Simulation summary

C solute at the Σ5(210)[001] STGB in bcc Nb (one solute atom per 0.98 nm²) was studied in DFT (r2SCAN) (remark: this method missed its lab check), where its solute binding energy at the most stable site relative to an interstitial site in bulk Nb, negative if bound equals -0.74 eV.